{"formula": "stannite Cu2HgSiTe4", "sg": "I-42m", "case": "C substituting for Si, 1 in 4", "xc": "PET-MAD-S 1.6+D3(BJ) (machine-learned potential)", "substitution energy [eV]": 3.38}
{"formula": "orthorhombic Sc₇Te", "sg": "Cmcm, orthorhombic", "case": "phosphorus substitutional on tellurium (PTe), 1 in 4", "xc": "r2SCAN", "substitution energy [eV]": -0.52}
{"formula": "V3Fe", "sg": "Pm-3n", "case": "Al substituting for Fe, 1 in 8", "xc": "PBEsol", "substitution energy [eV]": 0.27}
{"formula": "monoclinic Cu₄PtIr₃", "sg": "C2/m, monoclinic", "case": "gold substitutional on copper (AuCu) (next to 6 Cu and 6 Ir), 1 in 16", "xc": "PET-OMat-S (machine-learned potential)", "substitution energy [eV]": 0.23}
{"formula": "monoclinic InSc₄S₂", "sg": "P2₁/m, monoclinic", "case": "iodine substitutional on sulfur (IS), 1 in 8", "xc": "r2SCAN", "substitution energy [eV]": 3.72}
{"formula": "tetragonal Ga₂S₂Te", "sg": "I4₁md, tetragonal", "case": "chlorine substitutional on tellurium (ClTe), 1 in 6", "xc": "PBEsol", "remark": "doubtful", "substitution energy [eV]": 0.20}
{"formula": "monoclinic TiS₃", "sg": "P2₁/m, monoclinic", "case": "lithium substitutional on titanium (LiTi), 1 in 8", "xc": "SOGGA", "remark": "doubtful: it includes the strain energy of another functional's geometry", "substitution energy [eV]": 4.08}
{"formula": "gamma′-AlNi₃", "case": "manganese substitutional on aluminum (MnAl), 1 in 8", "xc": "PET-OMat-S (machine-learned potential)", "substitution energy [eV]": 1.24}
{"formula": "tetragonal Si₇C", "sg": "I4̄2m, tetragonal", "case": "boron substitutional on carbon (BC), 1 in 8", "xc": "HSE06", "remark": "doubtful: it includes the strain energy of another functional's geometry", "substitution energy [eV]": 0.54}
{"formula": "monoclinic Sc₃SiTe₂", "sg": "C2/m, monoclinic", "case": "phosphorus substitutional on tellurium (PTe) (site 2 of 3), 1 in 12", "xc": "LDA", "remark": "doubtful: it includes the strain energy of another functional's geometry", "substitution energy [eV]": -0.11}
{"formula": "tetragonal GaPtZr₄", "sg": "I422, tetragonal", "case": "yttrium substitutional on zirconium (YZr), 1 in 16", "xc": "HSE06", "remark": "doubtful: the cells may differ in a second way, such as a distortion that only some of them made, so their differences needn't come from the stated change", "substitution energy [eV]": 0.36}
{"formula": "tetragonal Ta₂Si", "sg": "I4/mcm, tetragonal", "case": "indium substitutional on silicon (InSi), 1 in 8", "xc": "r2SCAN+SOC", "substitution energy [eV]": 3.39}